Computed values

Task: estimate the PBE0-D3(BJ) on r2SCAN+rVV10 geometries result for amorphous SiO2 with one OH group to six Si (modelled as Si36O75H6) (over 5 cells of 117 atoms) (remark: the glass is a bond-switching model).
Answer: calculated median band gap E_g at Γ (band tails included) 8.20 eV